monoclinic GaAl₃N₄ [Cm]; DFT-r2SCAN; rms displacement along one axis at 0 K (Ga): 0.034 Å; rms displacement along one axis at 0 K (Al): 0.042 Å; rms displacement along one axis at 0 K (N): 0.048 Å